{"compound": "trigonal TiSn3SSe7", "space_group": "P3m1", "method": "MVS", "harmonic mean of the directional hole effective masses [m_e]": 0.214}
{"compound": "monoclinic Fe3Au8", "space_group": "C2/m", "method": "DFT-r2SCAN", "longitudinal wave velocity of the polycrystalline aggregate [km s⁻¹]": 3.491, "vt (polycrystal) [km s⁻¹]": 1.409, "Debye temperature from elastic constants [K]": 187.2}
{"compound": "triclinic Ge2Bi2Te5", "space_group": "P1", "system": "P1 order with 44% unlike pairs", "method": "DFT-PBEsol", "cell volume per atom [Å³ per atom]": 31.1}
{"compound": "tetragonal YRu2GeP", "space_group": "I4mm", "method": "RPA@r2SCAN", "formation energy from the elements [eV atom⁻¹]": -0.90}